1. Co2IrNi3Ga2 (space group P-4m2), -0.75% biaxial strain in the (001) plane: AM05 N(E) within ~0.2 eV of E_F 0.905 states/eV per atom, spin polarisation of the electronic states near the Fermi level -49.11 %, largest single-site spin moment (m_max) 1.456 μB
2. cubic titanium monoantimonide (space group P2₁3): DFT-r2SCAN N(E) within ~0.2 eV of E_F 0.509 states/eV per atom, Hill shear modulus 58.88 GPa, Hill Young's modulus E_H 150.1 GPa, C11 213.0 GPa, C12 59.98 GPa, C44 49.37 GPa
3. cubic Cs₂NaZnF₆ (space group Fm-3m): r2SCAN+SOC (remark: doubtful: the average over energy may be far from the value at the Fermi level itself, and can even change the other way) N(E) within ~0.2 eV of E_F 0.920 states/eV per atom
4. tetragonal La₂TiZnAs₂O₂ (space group P-4m2): r2SCAN-L N(E) within ~0.2 eV of E_F 0.529 states/eV per atom
5. hexagonal CaFe₅ (space group P6/mmm): DFT-PBEsol N(E) within ~0.2 eV of E_F 0.977 states/eV per atom, spin polarisation of the electronic states near the Fermi level 3.22 %, largest single-site spin moment (m_max) 1.993 μB
6. L12 PtNi3 (space group Pm-3m), +1% biaxial strain in the (111) plane: DFT-r2SCAN N(E) within ~0.2 eV of E_F 1.193 states/eV per atom, average electron speed at the Fermi level 3.017 10⁵ m/s, spin polarisation of the electronic states near the Fermi level -74.52 %, largest single-site spin moment (m_max) 0.923 μB
7. tetragonal Hf₃Si₂ (space group P4/mbm): optB86b-vdW N(E) within ~0.2 eV of E_F 0.718 states/eV per atom
8. tetragonal Ta₃Mo₄ (space group I4mm): DFT-PBEsol N(E) within ~0.2 eV of E_F 0.537 states/eV per atom, ΔE (vs. I4/mmm phase) 46.57 meV atom⁻¹
9. Ni4Rh (space group I4/m): optPBE-vdW N(E) within ~0.2 eV of E_F 1.442 states/eV per atom, spin polarisation of the electronic states near the Fermi level -58.77 %, largest single-site spin moment (m_max) 0.759 μB
10. hexagonal Ti₂AlN (space group P6₃/mmc), [0001] axis strained uniaxially by +1.6%: rSCAN N(E) within ~0.2 eV of E_F 0.457 states/eV per atom
11. Hf5Al (space group P-62m), on the lattice of Ti5Al: DFT-r2SCAN N(E) within ~0.2 eV of E_F 0.529 states/eV per atom
12. tetragonal CrCo₂Ir₂ZnGa₂ (space group P4mm): DFT-r2SCAN N(E) within ~0.2 eV of E_F 0.409 states/eV per atom, spin polarisation of the electronic states near the Fermi level 22.88 %, largest single-site spin moment (m_max) 2.200 μB
13. Ta2Ru5Co (space group P4/mmm), +1.5% biaxial strain in the (100) plane: DFT-r2SCAN N(E) within ~0.2 eV of E_F 1.099 states/eV per atom, strain energy per atom 6.740 meV atom⁻¹, ⟨σ_∥⟩ (tension positive) 4.991 GPa
14. ZrAu3 (space group Pmmn): OFR2 N(E) within ~0.2 eV of E_F 0.508 states/eV per atom
15. monoclinic Ba₂Hg₂PBiO (space group Cm): DFT (LDA) (remark: doubtful: the cells may differ in a second way, such as a distortion that only some of them made, so their differences needn't come from the stated change) N(E) within ~0.2 eV of E_F 0.065 states/eV per atom
16. Ti6CoPt (space group I4/mmm), -2% biaxial strain in the (001) plane: DFT-PBEsol (remark: doubtful: the average over energy may be far from the value at the Fermi level itself, and can even change the other way) N(E) within ~0.2 eV of E_F 1.185 states/eV per atom